(100) silicon with a 2×1 dimer reconstruction and every dimer atom singly H-terminated, etch step (*Si)2(*SiH)SiF + HF(g) + H2O(g) → (*Si)(*SiH)SiF2 + *SiH + H2O(g) (HF breaking the Si-Si back bond, with H2O as the proton's relay; biaxially strained by -2%), 1.14 nm² surface cell
functional: RPBE//r²SCAN+rVV10
remark: r2SCAN+rVV10 missed its lab check on barriers; a higher saddle may lie on the way; the saddle covers only a later part of the step
forward barrier from the adsorbed state: 1.60 eV
transition-state energy relative to the separated reactants: 1.37 eV

hydrogen interstitial (H_i) in a-In-Ga-Zn-O with In:Ga:Zn = 4:2:3, N = 168 atoms, sample 3
functional: HSE06 (relaxed in HSE06)
remark: a learned potential made the glass; not checked against measurements; the RPA puts such levels lower in energy
(+1/-1) CTL below the CBM (minimum-energy site for each charge, hydridic H only at -1): -0.58 eV
depth of the thermodynamic transition level ε(+1/-1) below the CBM, using the most stable site for each charge: -0.30 eV

Rh<sub>2</sub>B (space group Pnma), r²SCAN geometry, b < a < c setting
functional: r²SCAN + spin-orbit coupling
product of bulk resistivity and electron mean free path for current along a, with constant mean free path: 12.6 ×10⁻¹⁶ Ω m²
ρλ along the b axis at constant λ: 11.3 ×10⁻¹⁶ Ω m²
resistivity–mean free path product for transport along c, constant-λ approximation: 16.9 ×10⁻¹⁶ Ω m²
product of bulk resistivity and electron mean free path ρ<sub>0λ</sub> (constant λ, conductivity averaged over directions): 13.2 ×10⁻¹⁶ Ω m²

amorphous In-Zn-O with In:Zn = 1:5, O atom (bonded to 1 In and 3 Zn; 3.78 Å from the defect) at an O vacancy holding one H (charge +1; as H on metal; the missing O was bonded to 4 Zn; nearest metals Zn at 2.0 Å, Zn at 2.1 Å, Zn at 2.2 Å, Zn at 2.6 Å and Zn at 3.6 Å)
functional: HSE06 on r²SCAN geometries
remark: such values missed their lab check; a learned potential made the glass; includes a lasting rearrangement of the glass
NQCC C_Q for ¹⁷O: -2.44 MHz

charge-compensated Y/Ce co-doped polar orthorhombic ZrO<sub>2</sub> (Pca2_1) with Y on 6.25% and Ce on 3.12% of cation sites and vacancies on 1.56% of O sites, zero stress, one Zr<sub>29</sub>Y<sub>2</sub>CeO<sub>63</sub> special quasirandom structure (SQS)
functional: r²SCAN
remark: not checked against measurements
VRH bulk modulus: 199 GPa
modulus of rigidity (Hill average): 95 GPa

molybdenum disilicide (space group I4/mmm), off-center N on Mo's site
functional: r²SCAN + defect scattering theory
remark: not checked against measurements; only the initial slope, as a whole at.% may add far less
orientationally averaged specific residual resistivity (dilute limit): 124 μΩ cm per at.%
specific residual resistivity along the a axis (dilute limit): 142 μΩ cm per at.%
out-of-plane (c-axis) residual resistivity per at.%, dilute limit: 87.4 μΩ cm per at.%

OH-covered wurtzite CoO(0001) (5.7 bridging OH/nm²) as a model for the native oxide on Co, reaction BuSH → SBu* + H* (by S-H scission; BuSH = butanethiol), 1.40 nm² surface unit cell, gas-phase pressure of 10 Pa
functional: transition-state theory on HSE06-D3(BJ)//r²SCAN+rVV10
remark: r2SCAN+rVV10 missed its lab check on sticking probabilities; a lower path may exist; an unconfirmed saddle; includes a rearrangement of the surface; the product can fall back, so it assumes a further step that takes 1 s; with estimated vibrations
base-10 logarithm of the per-site net rate in s⁻¹ at 150 °C, assuming no competing reactions: 4.4
base-10 logarithm of the per-site net rate in s⁻¹ at 250 °C, assuming no competing reactions: 2.2
base-10 logarithm of the per-site net rate in s⁻¹ at 350 °C, assuming no competing reactions: -0.4
base-10 logarithm of the per-site net rate in s⁻¹ at 450 °C, assuming no competing reactions: -2.2

amorphous InGaZnO_x (In/Ga/Zn molar ratio 2/2/1), O atom (bonded to 1 In and 2 Ga at 1.80 to 2.25 Å), defect-free quenched configuration #3
functional: LAK on r²SCAN geometries
remark: such values missed their lab check; a learned potential made the glass
NQCC C_Q for ¹⁷O: 4.04 MHz

low-density amorphous InGaZnO<sub>4</sub> (5.24 g/cm³), In atom (neighbours O at 2.09, 2.10 and 2.15 Å; H at 1.75 Å; nearest metal Ga at 3.05 Å; 1.75 Å from the defect) at an O vacancy holding one H (charge 0; as H on metal; the missing O was bonded to 2 In and 2 Zn; nearest metals In at 2.1 Å, Zn at 2.4 Å, In at 2.4 Å, Zn at 2.6 Å and Ga at 4.1 Å)
functional: LAK on r²SCAN geometries
remark: a learned potential made the glass; this form is never the stable one in HSE06
s-projected atomic spin population (PAW sphere): 0.031 electrons
n<sub>p</sub>↑ − n<sub>p</sub>↓ within the atomic PAW sphere: 0.022 electrons
local d spin magnetization in the PAW sphere: 0.000 electrons

Zr on Mo's site in free-standing monolayer 2H-MoTe2
functional: HSE
remark: a charge is only barely stable
stable charge state at midgap Fermi level: -1 e
upper limit of the stable charge-state range: 1 e
most negative thermodynamically stable charge: -2 e

a-WO<sub>3</sub> with 4.1 OH/nm² (W native oxide model), reaction O-H* + HfCl4 → O-HfCl3* + HCl at a full inhibitor layer of (dimethylamino)trimethylsilane (bound by SiMe3(NMe2) + H* → SiC3H9* + C2H7N; 2.7 per nm²), 1.46 nm² surface unit cell, gas-phase pressure of 10 Pa
functional: transition-state theory on r²SCAN+rVV10
remark: not checked against measurements; from a constrained structure, not a true saddle; one patch of a glass that a learned potential made; the true top may be higher; with estimated vibrations
Arrhenius E<sub>a</sub> of the reaction from the adsorbed state at 250 °C: 1.53 eV
log10 of the pre-exponential factor for the reaction from the adsorbed state in s⁻¹ at 250 °C: 11.8
log10 of the rate constant from the adsorbed state in s⁻¹ at 250 °C: -2.9
log10 of the reaction probability per surface collision at 250 °C: -16.5

gaseous HCOOH, name: formic acid
functional: binary-encounter-Bethe (BEB) theory on Hartree-Fock orbitals with an ωB97M-V threshold
remark: not checked against measurements
electron-impact total ionization cross section (TICS) at 100 eV: 4.90 Å²
electron-impact total ionization cross section (TICS) at 200 eV: 4.27 Å²
electron-impact total ionization cross section (TICS) at 500 eV: 2.69 Å²
electron-impact total ionization cross section (TICS) at 1000 eV: 1.68 Å²

Heusler Ni<sub>2</sub>TaAl
functional: r²SCAN
remark: the lattice has imaginary phonons at 295 K in one or more functionals
lattice parameter a: 5.9359 Å
lab value: a = 5.949 Å (Cu2MnAl type)

hydroxylated m-HfO<sub>2</sub>(-111) with 2.3 terminal and 2.3 bridging OH groups per nm², band of the rock of CH3 bonded to Si (mixed with the antisymmetric Si-C stretch of CH3 bonded to Si; the 3rd highest in wavenumber of 3 such; 3 modes per cell) at the reacting site after the step O-H* + SiMe3Cl → O-SiMe3* + HCl, cell area 1.3 nm²
functional: r²SCAN+rVV10
remark: the product may have lower forms
relative weight of the specified vibration in the band: 66 %

intermediate in the aqueous cleavage of the Si-H bond of Si(GeH3)2F-H (a cluster model of SiGe) by water, 3 further explicit waters, in pure water, associative path; at this point: adduct
functional: ωB97M-V/SMD//B3LYP-D4
Wiberg index of the scissile Si–H bond to the leaving group: 0.90
q<sub>IAO</sub>(central Si): 0.86 e
IAO atomic charge on the departing H atom: -0.18 e
Wiberg bond order (WBO) of the new silicon–oxygen bond: 0.44

C at the Σ9 (114)[1-10] symmetric tilt grain boundary in fcc Cu, 0.92 solute atoms per nm²
functional: GGA-PBEsol
remark: the same calculation in r2SCAN missed its lab check; a lower structure may exist
energy change on moving the solute from its most stable bulk Cu site to the most stable segregation site (negative if bound): -0.57 eV